Calculated properties

Task: estimate the HSE06 result for an N atom (bonded to 4 Ga at 1.94 to 1.98 Å; 5.1 Å from the defect's centre; 1.6 Å into the GaN from the interface at the Ga face (0001) of GaN) at an N vacancy (charge +1; 3.5 Å into the Al0.25Ga0.75N from the interface at the Ga face (0001) of GaN) in a stack of pseudomorphic Al0.25Ga0.75N on GaN(0001) (remark: one small model of the interface; the alloy is an ordered stand-in).
Answer: intrinsic-atomic-orbital (IAO) charge of N (ground state) -0.86 e

Q: What does HSE06 give for an added N atom (bonded to 1 N at 1.40 Å, 2 Al at 1.92 to 1.98 Å and 1 Zn at 2.05 Å; 0.7 Å into the amorphous Al2O3 from the interface) at an O vacancy with 2 N in place of 2 O beside it (charge +3; spin moment 1 μB; 0.8 Å into the amorphous Al2O3 from the interface) in a stack of Al2O3 on InGaZn4O7 (both amorphous) (remark: one small model of the interface; includes a wider rearrangement of the stack; atoms move off their sites)?
A: The intrinsic-atomic-orbital (IAO) charge of N (ground state) is -0.74 e.